Calculated properties

hexagonal Hf1 Si1 Ti1 (space group P6̄2m) / rev-vdW-DF2 / mean density of states in a window of roughly ±0.2 eV centred on EF: 0.528 states/eV per atom
montebrasite (LiHAlPO₅), neutral Li antisite on the Al site (site 1 of 2), 36-atom cell / HSE06 / calculated largest Eg near the Fermi energy: 7.024 eV / calculated energy separation between the highest filled and lowest empty states: 0.205 eV / cell spin magnetic moment: 2 Bohr magnetons / largest single-site spin moment (m_max): 0.346 Bohr magnetons
Fe3Co5Pt (space group Imm2) / PET-OMat-S (machine-learned potential) / atomic volume: 11.8 Å³/atom
VCr (space group Imma), (110) surface, 3.5 Å film / GGA-PBEsol (remark: doubtful) / surface energy σ: 3.34 J/m²
ordered Ta₁.₅Nb₀.₅Mn, film, in (110) orientation,, about 9 Å thick ({110} on the underlying cubic axes), with Co for the outermost Mn / HSE06 / mean density of states in a window of roughly ±0.2 eV centred on EF: 0.594 states/eV per atom
BaSO4 (space group Pnma), (001) surface, 10.7 Å film / LDA / CBM depth below vacuum: 0.94 eV
tetragonal Ag4 Sr1(100) surface (space group I4/mmm), 6.4 Å film / r2SCAN+SOC / WF: 3.50 eV
tetragonal Li1 O2 Rb1 Zn1 (space group I4̄m2), Na-on-Li substitution, 1 in 5 / GGA-PBEsol / substitution energy E_sub: 1.69 eV